Calculated properties

r2SCAN+rVV10 predicts that TaN(10-11) (P-62m)/PbZrO3(011) (remark: this method failed a lab check: work of separation) has a work of separation per unit area of 2.05 J/m². r2SCAN+rVV10 predicts that WC(10-11)/Pd3S(111) has a work of separation per unit area of 4.11 J/m², a minimum distance across the interface d_min of 2.05 angstrom and a work function of WC minus that of Pd3S of -0.552 eV.